Calculated properties

DFT-PBE gives the (11-20) surface of PtCuAl3 (P3m1) (4.2 Å film) a density of states within about 0.2 eV of the Fermi level of 0.401 states/eV per atom.
r2SCAN+D3(BJ)-ATM predicts that ordered Si0.5Ge0.5O2 (P1) has a mean electronic relative permittivity of 2.151 and a long-wavelength refractive index (mean over directions) of 1.466.
DFT-PBEsol predicts that a neutral Se vacancy defect (VSe) (site 2 of 3) in a sheet of Mo3SSe3Te2 (27-atom supercell) has a height between the outermost atoms of 3.679 Å, a mean outward shift of the defect site's first shell of neighbours of -0.028 Å and a largest shift of a host atom of 0.095 Å.
DFT-PBE gives a (10-11)-oriented Hf2P2S surface (P-3m1) (9.3 Å thick film) a mean distance to the nearest neighbour of 2.474 Å, a distance between the film's outermost nuclei of 7.352 Å and a shortest distance between two atoms of 2.312 Å.
HSEsol gives a neutral Zr-on-Pb antisite defect (ZrPb) (4-fold site) in Pb3ZrTi2O9 (Pm) (30-atom supercell) a calculated widest gap near the Fermi level of 3.358 eV and a calculated gap between filled and empty levels of 0.000 eV.
DFT (LDA) gives a substitutional Te impurity at the As site (TeAs) in In2AlP2As (P3m1) (1-in-4 replacement) a calculated widest gap near the Fermi level of 0.650 eV and a calculated gap between filled and empty levels of 0.000 eV.
PET-OMat-S (machine-learned potential) gives a (11-20)-oriented Al2NP surface (P3m1) (8.7 Å thick film) a surface energy of 0.32 J/m2.
DFT-r2SCAN predicts that a (11-20)-oriented ordered Cd0.5Hg0.5Se0.5Te0.5 surface (P3m1) (4.5 Å thick film) has an electron affinity of 3.60 eV.